When triclinic Re<sub>4</sub>O<sub>9</sub>Cl<sub>8</sub> (P-1, no. 2) is calculated with r²SCAN+rVV10, the occupation n_5d per Re atom is 4.2, the occupied Re 5d band centre relative to the VBM is -6.08 eV, the occupation n_2p per O atom is 4.5, the occupied O 2p band centre relative to the VBM is -4.87 eV, the occupation n_3p per Cl atom is 5.3 and the occupied Cl 3p band centre relative to the VBM is -3.06 eV.